{"compound": "Cl/θ-CuAl2(101) (Al/Cu-terminated), atomic adlayer", "system": "1.41 nm² of surface per periodic cell", "method": "rev-vdW-DF2", "remark": "not checked against measurements; the surface itself rearranges; at best metastable in rev-vdW-DF2; lies above a mixture of thinner and denser layers in rev-vdW-DF2; may be far too high, as forms that rebuild the surface were set aside", "E_f per adsorbate at 10.7 nm⁻² (average, referenced to Cl2(g)) [eV]": -1.96}
{"compound": "adsorbed CH on the (100) surface of rhodium", "system": "1.16 nm² of surface per periodic cell", "method": "RPBE//rev-vdW-DF2", "mean formation energy per adsorbate at 0.9 per nm², against CH4(g) and H2(g) [eV]": 0.75, "mean formation energy per adsorbate at 3.4 per nm², against CH4(g) and H2(g) [eV]": 0.74, "mean formation energy per adsorbate at 5.2 per nm², against CH4(g) and H2(g) [eV]": 0.78, "mean formation energy per adsorbate at 6.9 per nm², against CH4(g) and H2(g) [eV]": 0.81, "mean formation energy per adsorbate at 7.7 per nm², against CH4(g) and H2(g) [eV]": 0.93, "mean formation energy per adsorbate at 8.6 per nm², against CH4(g) and H2(g) [eV]": 1.03}
{"compound": "an adlayer of atomic Zr on Al-terminated D023-ZrAl3(110)", "system": "1.47 nm² cell", "method": "r²SCAN+rVV10//rev-vdW-DF2", "remark": "not checked against measurements; may be too high, as it was run without spin", "mean formation energy per adsorbate at 0.7 per nm², against Zr(s) [eV]": 0.43, "mean formation energy per adsorbate at 9.5 per nm², against Zr(s) [eV]": 0.06, "mean formation energy per adsorbate at 10.9 per nm², against Zr(s) [eV]": 0.06, "mean formation energy per adsorbate at 13.6 per nm², against Zr(s) [eV]": 0.09, "mean formation energy per adsorbate at 16.3 per nm², against Zr(s) [eV]": 0.20}
{"compound": "Cp adlayer on Al-terminated Ni2Al3(10-11)", "system": "1.21 nm² of surface per periodic cell", "method": "rev-vdW-DF2", "remark": "not checked against measurements; a forced packing, past saturation", "mean formation energy per adsorbate at 5.8 per nm², against CH4(g) and H2(g) [eV]": 6.00}
{"compound": "an adlayer of CuCp on Al/Cu-terminated η2-CuAl(001) (axes b < c < a)", "system": "1.23 nm² cell", "method": "r²SCAN+rVV10//rev-vdW-DF2", "remark": "not checked against measurements", "ΔEf per adsorbate at 0.8 nm^-2 vs. Cu(s), CH4(g), H2(g), mean [eV]": 5.90, "ΔEf per adsorbate at 1.6 nm^-2 vs. Cu(s), CH4(g), H2(g), mean [eV]": 5.95, "ΔEf per adsorbate at 2.4 nm^-2 vs. Cu(s), CH4(g), H2(g), mean [eV]": 5.95, "ΔEf per adsorbate at 3.2 nm^-2 vs. Cu(s), CH4(g), H2(g), mean [eV]": 5.96, "ΔEf per adsorbate at 4.1 nm^-2 vs. Cu(s), CH4(g), H2(g), mean [eV]": 6.40, "ΔEf per adsorbate at 4.9 nm^-2 vs. Cu(s), CH4(g), H2(g), mean [eV]": 6.62}
{"compound": "an adlayer of Al(CH3) on Al-terminated NiAl(100)", "system": "1.0 nm² cell", "method": "optB88-vdW//rev-vdW-DF2", "remark": "not checked against measurements", "ΔEf per adsorbate at 1.0 nm^-2 vs. Al(s), CH4(g), H2(g), mean [eV]": -0.69, "ΔEf per adsorbate at 2.0 nm^-2 vs. Al(s), CH4(g), H2(g), mean [eV]": -0.64, "ΔEf per adsorbate at 4.0 nm^-2 vs. Al(s), CH4(g), H2(g), mean [eV]": -0.53, "ΔEf per adsorbate at 6.0 nm^-2 vs. Al(s), CH4(g), H2(g), mean [eV]": -0.42, "ΔEf per adsorbate at 7.0 nm^-2 vs. Al(s), CH4(g), H2(g), mean [eV]": -0.34, "ΔEf per adsorbate at 8.0 nm^-2 vs. Al(s), CH4(g), H2(g), mean [eV]": -0.23}
{"compound": "adsorbed BH on the (100) surface of iridium", "system": "1.19 nm² of surface per periodic cell", "method": "optB88-vdW//rev-vdW-DF2", "remark": "at best metastable in rev-vdW-DF2", "mean formation energy per adsorbate at 23.5 per nm², against BH3(g) and H2(g) [eV]": -1.41}
{"compound": "EtCp/CoSi2(110) (Co/Si-terminated)", "system": "1.21 nm² of surface per periodic cell", "method": "RPBE//rev-vdW-DF2", "remark": "not checked against measurements", "mean formation energy per adsorbate at 0.8 per nm², against CH4(g) and H2(g) [eV]": 8.15, "mean formation energy per adsorbate at 1.6 per nm², against CH4(g) and H2(g) [eV]": 8.25, "mean formation energy per adsorbate at 2.5 per nm², against CH4(g) and H2(g) [eV]": 8.50, "mean formation energy per adsorbate at 3.3 per nm², against CH4(g) and H2(g) [eV]": 8.87, "mean formation energy per adsorbate at 4.9 per nm², against CH4(g) and H2(g) [eV]": 9.30}
{"compound": "oxygen adatom layer on the RuAl(110) surface exposing both aluminum and ruthenium", "system": "1.01 nm² of surface per periodic cell", "method": "optB88-vdW//rev-vdW-DF2", "remark": "not checked against measurements; the surface itself rearranges", "E_f per adsorbate at 9.9 nm⁻² (average, referenced to O2(g)) [eV]": -3.26, "E_f per adsorbate at 11.8 nm⁻² (average, referenced to O2(g)) [eV]": -3.25}
{"compound": "adlayer of Cp on Mo/Si-terminated tetragonal MoSi2(110)", "system": "1.61 nm² of surface per periodic cell", "method": "optB88-vdW//rev-vdW-DF2", "remark": "not checked against measurements", "mean formation energy per adsorbate at 4.3 per nm², against CH4(g) and H2(g) [eV]": 5.45}